When rocksalt indium(III) nitride(110) surface (Fm-3m) (4.9 Å film) is calculated with PBEsol, the mean distance to the nearest neighbour is 2.272 Å, the distance between the film's outermost nuclei is 3.237 Å and the shortest distance between two atoms is 2.237 Å.